Calculated properties

We ran r2SCAN ΔSCF on r2SCAN+rVV10 geometries on a C atom (in CF2; bonded to 2 F, and to O and Si of the surface) of reacted CF2 (turned into CHF2O (with OH from the slab, on Si)) on α-cristobalite SiO2(101) with 4.9 single silanols per nm² (coverage 0.61 per nm²) (remark: its lab check passed, but had no case like this; other products may be lower) and found that its core-level C 1s binding energy (from the vacuum level of the adsorbate-free surface, calibrated to one measured line) is 296.00 eV.

When a C atom (in C8H24N4Ta; bonded to 3 H and N; one of 8 alike) of reacted Ta(NMe2)5 (split into C8H24N4Ta (on Mo) and C2H6N (on Mo)) on Mo(110) (clean surface) (at a coverage of 0.89/nm²) is calculated with RPBE ΔSCF on r2SCAN+rVV10 geometries (remark: its lab check passed, but had no case like this; other products may be lower; the hole is probably overscreened in this small cell; a charge-transfer final state, so the main line may lie higher), the core-level C 1s binding energy (from the Fermi level, calibrated to one measured line) is 286.03 eV.

We ran r2SCAN ΔSCF on r2SCAN+rVV10 geometries on a C atom (bonded to 3 H and C) of intact adsorbed HNEtMe on OH-terminated amorphous Al2O3 (7.2 OH nm⁻²) (at a coverage of 0.90/nm²) (remark: one small patch, and a learned potential made the glass; the surface is metastable, as it has a lower form) and found that its core-level C 1s binding energy (from the vacuum level of the adsorbate-free surface, calibrated to one measured line) is 290.62 eV.

When a C atom (bonded to H, C and 2 Co, and to Ir of the surface) of intact adsorbed dicobalt hexacarbonyl tert-butylacetylene on Ir(111)-(2×2) with 0.25 ML of O in fcc sites (at a coverage of 0.98/nm²) is calculated with r2SCAN ΔSCF on r2SCAN+rVV10 geometries (remark: its lab check passed, but had no case like this; at best metastable, as a reacted form is lower), the core-level C 1s binding energy (from the Fermi level, calibrated to one measured line) is 284.36 eV.

We ran r2SCAN ΔSCF on r2SCAN+rVV10 geometries on a C atom (bonded to 3 H and Si; one of 3 alike) of intact adsorbed SiMe3Cl on Co(0001) (clean surface) (at a coverage of 1.19/nm²) (remark: its lab check passed, but had no case like this; at best metastable, as a reacted form is lower; the hole is probably overscreened in this small cell) and found that its core-level C 1s binding energy (from the Fermi level, calibrated to one measured line) is 284.28 eV.

We ran HSE06 ΔSCF on r2SCAN+rVV10 geometries on a C atom (in C12H27HfO3; bonded to 3 H and C; one of 9 alike) of the adsorbed product of the step N-H* + Hf(OtBu)4 → N-Hf(OtBu)3* + tBuOH on β-Si3N4(0001) surface with 6.0 NH2 and 6.0 NH groups per nm² (at a coverage of 0.67/nm²) (remark: its lab check passed, but had no case like this; the product may have lower forms) and found that its core-level C 1s binding energy (from the vacuum level of the adsorbate-free surface, calibrated to one measured line) is 288.96 eV.

We ran RPBE ΔSCF on r2SCAN+rVV10 geometries on a C atom (bonded to 3 H and Si; one of 3 alike) of intact adsorbed trimethyl(pyrrolidino)silane on bare TiN (100) substrate (at a coverage of 0.86/nm²) (remark: its lab check passed, but had no case like this; the hole is probably overscreened in this small cell) and found that its core-level C 1s binding energy (from the Fermi level, calibrated to one measured line) is 285.56 eV.

When a C atom (in C9H17N2Zr; bonded to 3 H and N; one of 4 alike) of the adsorbed product of the step O-H* + ZrCp(NMe2)3 → O-Zr(C5H5)(NMe2)2* + HNMe2 on hydroxylated hexagonal La2O3(0001), with 10.0 OH per nm² (coverage 0.83 per nm²) is calculated with PBEsol ΔSCF on r2SCAN+rVV10 geometries (remark: its lab check passed, but had no case like this; one of several forms of this termination; the surface is metastable, as it has a lower form; the product may have lower forms; a little less sure, as it converged slowly), the core-level C 1s binding energy (from the vacuum level of the adsorbate-free surface, calibrated to one measured line) is 289.05 eV.

When a C atom (bonded to F, and to 3 Si of the surface) of intact adsorbed CF on pristine CoSi2(111) terminated by a complete Si–Co–Si triple layer (at a coverage of 0.91/nm²) is calculated with RPBE ΔSCF on r2SCAN+rVV10 geometries (remark: its lab check passed, but had no case like this; at best metastable, as a reacted form is lower; a bond of the surface opens), the core-level C 1s binding energy (from the Fermi level, calibrated to one measured line) is 284.64 eV.

When a C atom (in C10H24N3W; bonded to N and 3 C; one of 2 alike) of reacted W(NtBu)2(NMe2)2 (split into C10H24N3W (on Ru) and C2H6N (on Ru)) on Ru(0001) (clean surface) (at a coverage of 0.63/nm²) is calculated with PBEsol ΔSCF on r2SCAN+rVV10 geometries (remark: its lab check passed, but had no case like this; other products may be lower), the core-level C 1s binding energy (from the Fermi level, calibrated to one measured line) is 285.96 eV.

We ran r2SCAN ΔSCF on r2SCAN+rVV10 geometries on a C atom (bonded to 2 C and Bi; one of 3 alike) of gaseous triphenylbismuth (BiPh3) (isolated molecule) (remark: its lab check passed, but lacked some of these elements) and found that its core-level C 1s binding energy (from the vacuum level, calibrated to one measured line) is 289.23 eV, its core-level C 1s binding-energy shift (relative to C bonded to 4 H in gaseous CH4) is -1.61 eV, its initial-state part of the C 1s shift (relative to C bonded to 4 H in gaseous CH4) is 0.80 eV and its final-state (screening) part of the C 1s shift (relative to C bonded to 4 H in gaseous CH4) is -2.41 eV.

When a C atom (in C2H6N; bonded to 3 H and N, and to Ru of the surface) of reacted Sn(NMe2)4 (split into C6H18N3Sn (on Al and Ru) and C2H6N (on Al and Ru)) on bare RuAl (110) substrate (at a coverage of 1.00/nm²) is calculated with PBEsol ΔSCF on r2SCAN+rVV10 geometries (remark: its lab check passed, but had no case like this; other products may be lower), the core-level C 1s binding energy (from the Fermi level, calibrated to one measured line) is 285.32 eV.

We ran RPBE ΔSCF on r2SCAN+rVV10 geometries on a C atom (bonded to H and 2 C) of intact adsorbed acetylacetone (enol) on Cu(111) (clean surface) (at a coverage of 1.14/nm²) (remark: its lab check passed, but had no case like this) and found that its core-level C 1s binding energy (from the Fermi level, calibrated to one measured line) is 284.31 eV.

When a C atom (bonded to 3 H and N; one of 2 alike) of intact adsorbed HNMe2 on F–Si(100)(2×1) with one Si–F bond per dimer atom (at a coverage of 0.85/nm²) is calculated with HSE06 ΔSCF on r2SCAN+rVV10 geometries, the core-level C 1s binding energy (from the vacuum level of the adsorbate-free surface, calibrated to one measured line) is 291.86 eV.

When a C atom (in C9H9O3Ru; bonded to O and Ru) of the adsorbed product of the step Ru(dmbd)(CO)3 → C9H9O3Ru* + H* (Ru(dmbd)(CO)3 dissociates at a C-H bond of one of the diene's methyls; dmbd = 2,3-dimethylbutadiene) on bare Pt(111) (coverage 0.94 per nm²) is calculated with r2SCAN ΔSCF on r2SCAN+rVV10 geometries (remark: its lab check passed, but had no case like this; the program warned about the relaxation's electronic state; the product may have lower forms), the core-level C 1s binding energy (from the Fermi level, calibrated to one measured line) is 286.38 eV.

We ran PBEsol ΔSCF on r2SCAN+rVV10 geometries on a C atom (in C4H13HfN2O; bonded to 3 H and N; one of 4 alike) of the adsorbed product of the step O-Hf(NMe2)3* + H2O → O-Hf(NMe2)2(OH)* + HNMe2 (earlier: Hf(NMe2)4 binds at O-H and loses NMe2 as HNMe2) on hydroxylated (-111) surface of monoclinic HfO2 with 2.3 terminal and 2.3 bridging OH groups per nm² (at a coverage of 0.76/nm²) (remark: its lab check passed, but had no case like this; the product may have lower forms) and found that its core-level C 1s binding energy (from the vacuum level of the adsorbate-free surface, calibrated to one measured line) is 290.22 eV.